Computed values

Q: What does DFT-PBEsol give for the (11-20) surface plane of Au1 Bi1 Sn2 in R-3m (4.2 Å thick film)?
A: The work function is 4.4 eV.

Q: What does LDA (VWN) give for the (001) surface plane of Ca4 Cu1 Ir1 in C2/c (10.6 Å thick film)?
A: The density of states within about 0.2 eV of the Fermi level is 0.667 states/eV per atom.

Q: What does DFT-PBEsol give for substitutional manganese on the rhodium site in Ir3 Rh2 in I4/mmm (1 in every 10 substituted)?
A: The substitution energy is -0.4 eV.

Q: What does r2SCAN+D3(BJ) give for HfZr2STe5 in Cm?
A: The mean spacing of the layers is 6.719 Å.

Task: estimate the DFT-r2SCAN result for YZr2N3 in P-3m1.
Answer: volume 13 Å³ per atom

Task: estimate the PBEsol+D3(BJ) result for a neutral As vacancy (site 2 of 6) in GaAl6PAs6 in R3m (42-atom cell, from the pure elements) (remark: doubtful: it includes the strain energy of another functional's geometry).
Answer: formation energy 4.1 eV

Q: What does r2SCAN+rVV10 give for MnCr2O8 in P-3?
A: The formation energy is -1.8 eV per atom.

Q: What does DFT-r2SCAN give for the (001) surface plane of Ag1 Au2 Cu2 Pd2 in C2/m (11.8 Å thick film)?
A: The work function is 4.8 eV.

Task: estimate the r2SCAN+rVV10 result for substitutional germanium on the silicon site in Co1 Rh1 Si2 Sr1 in I-4m2 (1 in every 10 substituted).
Answer: substitution energy 0.3 eV

Task: estimate the PBEsol+DMFT result for FePt2Ni in P4mm.
Answer: largest lasting moment of a d shell in the paramagnet 2.487 μB and largest instantaneous moment of a d shell 2.743 μB

Task: estimate the DFT-HSE06 result for a neutral sodium-on-silver antisite in Ag1 In2 Na1 Te4 in I-4 (32-atom supercell, referenced to the pure elements) (remark: doubtful: it includes the strain energy of another functional's geometry).
Answer: formation energy -1.2 eV

Task: estimate the DFT-r2SCAN result for substitutional manganese on the ruthenium site in Ir3 Ru2 Zn1 in P4/mmm (25% Mn substitution).
Answer: density of states within about 0.4 eV of the Fermi level 0.769 states/eV per atom, spin polarisation near the Fermi level 16.70 %, net spin moment of the cell 2.03 μB and largest spin moment on one atom 3.337 μB

Task: estimate the MS-B86bl result for a neutral H interstitial in Ba2TiNbO6 in Fm-3m (30-atom cell, from the pure elements) (remark: doubtful: it includes the strain energy of another functional's geometry).
Answer: formation energy 2.2 eV

Q: What does rVV10 give for a freestanding sheet of Ni5 Se2 Si1 in I4/mmm (3-layer)?
A: The cleavage energy is 0.6 J/m².

Q: What does DFT-PBEsol give for Au3Al2 in R-3m?
A: The lowest optical phonon at the zone centre (negative if imaginary) is 49.40 cm⁻¹.

Task: estimate the DFT-HSE06 result for a neutral nickel-on-titanium antisite in Mg1 Ni4 Ti1 in F-43m (24-atom supercell, referenced to the pure elements) (remark: doubtful: it includes the strain energy of another functional's geometry).
Answer: formation energy 2.1 eV